First-principles data

compound	symmetry	system	functional	result
ThFe3Co2	P6/mmm	-	r²SCAN+rVV10	largest local moment 2.78 μ_B; saturation magnetization 1.32 T; unsigned degree of spin polarisation at E$_{F}$ 60 %; energy of the lowest non-ferromagnetic order relative to the ferromagnetic state 113 meV per magnetic atom
Si$_{2}$Se$_{3}$	R$\bar{3}$c, #167	-	r²SCAN+rVV10	volume per atom 26.3 Å^3/atom
BiAgCa(210) slab	Pnma, #62	-	r²SCAN+rVV10	ionisation energy 4.20 eV
B2 CuY	-	-	r2SCAN	volumetric mass density 6.10 g/cc; cohesive energy per atom 4.23 eV atom⁻¹; electronic density of states at the Fermi level N(E$_{F}$) 0.534 per eV per atom
Ti$_{2}$Ge	P$\bar{6}$2m, #189	-	r2SCAN	formation energy from the elements -0.67 eV atom⁻¹
Mn2VS4	I4/mmm	-	r²SCAN+rVV10	volume per atom 17.2 Å^3/atom
Bi$_{2}$AgSbO$_{6}$	P$\bar{1}$, #2	-	r²SCAN+rVV10	magnetic moment per atom 0.00 Bohr magnetons per atom
GeSi	R$\bar{3}$m, #166	-	r²SCAN+rVV10	compression modulus 86 GPa
Co$_{5}$V$_{7}$H$_{10}$	P4/mmm, #123	-	r2SCAN	volumetric mass density 6.30 g/cc; ΔE vs. competing phases 80 meV per atom; cohesive energy per atom 3.76 eV atom⁻¹; electronic density of states at the Fermi level N(E$_{F}$) 0.53 per eV per atom
NaOH	Pbcm, #57	-	r2SCAN	calculated electronic band gap 4.33 eV
Zr$_{3}$InN$_{5}$	P$\bar{1}$, #2	-	r2SCAN	volumetric mass density 6.20 g/cc; ΔE vs. competing phases 44 meV per atom; cohesive energy per atom 6.21 eV atom⁻¹
Ga$_{2}$InLaO$_{6}$	C2/c, #15	-	r²SCAN+rVV10	volumetric mass density 6.17 g/cc; ΔE vs. competing phases 9 meV per atom; cohesive energy per atom 5.53 eV atom⁻¹
TlAgHg2Te4	I-42m	-	r²SCAN+rVV10	volumetric mass density 7.33 g/cc; ΔE vs. competing phases 36 meV per atom; cohesive energy per atom 2.27 eV atom⁻¹; electronic density of states at the Fermi level N(E$_{F}$) 0.00 per eV per atom
AlPO$_{4}$	P6$_{2}$22, #180	-	the RPA on two polymorphs	random phase approximation correction to the energy above the starting structure 0.0 meV per atom; ΔE$_{RPA}$ relative to the initial structure 0.0 meV per atom; extra stabilisation relative to the starting phase due to the random phase approximation 0.0 meV per atom
RhCo$_{2}$	Pnma, #62	-	r2SCAN	compression modulus 222 GPa
BiLiSe$_{2}$	P3m1, #156	-	AFQMC on cohesion (against r²SCAN+rVV10)	AFQMC correction to E$_{coh}$ -0.02 eV atom⁻¹
Na$_{3}$BP$_{2}$O$_{8}$	C2/c, #15	-	r2SCAN	formation energy from the elements -2.47 eV atom⁻¹
RhMo$_{4}$B$_{4}$	C2/m, #12	-	r2SCAN	calculated electronic band gap 0.00 eV
ZrIn$_{2}$BaSe$_{6}$	P$\bar{1}$, #2	-	r2SCAN	volume per atom 31.0 Å^3/atom
V$_{2}$Ba$_{2}$Se$_{5}$	P$\bar{1}$, #2	-	r2SCAN	volume per atom 27.9 Å^3/atom
Mo$_{2}$CoF$_{12}$	P$\bar{1}$, #2	-	r²SCAN+U+rVV10	magnetic moment per atom 0.07 Bohr magnetons per atom
Fe$_{5}$Ni$_{2}$Cu$_{2}$O$_{12}$	C2/m, #12	-	r2SCAN	volumetric mass density 5.43 g/cc; cohesive energy per atom 4.83 eV atom⁻¹
TaAu$_{2}$F$_{3}$	R$\bar{3}$m, #166	-	r2SCAN	calculated electronic band gap 0.00 eV
SrAgCuSiSe4	I-4	(100) surface	r²SCAN+rVV10	surface energy γ 0.44 J/m2